Simulation summary

[hybrid DFT (HSE06)] BaBi₂F₁₂ (space group P1̄): ε∞ = 2.43, refractive index n = 1.56, linear birefringence = 0.032, reflectivity below the band gap = 0.048, αel = 16.6 Å³ per formula unit